Computed values

Compound	Space group	Method	Lowest optical phonon frequency at Γ (imaginary shown as negative) [cm-1]
SrFe$_2$SnO$_6$ (strontium iron tin oxide)	P4/mmm	PET-OMat-S (machine-learned potential)	-137.0